ordered InSe<sub>0.5</sub>S<sub>0.5</sub> in R3m; rVV10 (remark: without LO-TO splitting); highest Γ-point phonon frequency: 260 cm^-1
TiTa2W3 in P2/m; EAM (force field) (remark: without LO-TO splitting); highest Γ-point phonon frequency: 275 cm^-1